Task: estimate the RPBE ΔSCF on r2SCAN+rVV10 geometries result for a surface Ir atom (bonded to 9 Ir, and to S of the adsorbate; 0.1 Å above the adsorbate-free surface's top heavy atom; one of 2 alike) beside reacted SOCl2 (split into OS (on Ir) and 2 × Cl (on Ir)) on clean Ir(111) surface (adsorbed at an areal density of 0.98/nm²) (remark: other products may be lower).
Answer: binding energy Eb of the iridium 4f7/2 level with respect to the Fermi energy after calibration to one experimental line 60.52 eV and Ir 4f7/2 CLS relative to the substrate component -0.29 eV